When tetragonal LaPd<sub>2</sub>Al<sub>2</sub> in #129 is calculated with r2SCAN, the volume per atom is 19.7 Å³/atom.
When LiCdInO3 in P21/m is calculated with r2SCAN, the volume per atom is 12.0 Å³/atom.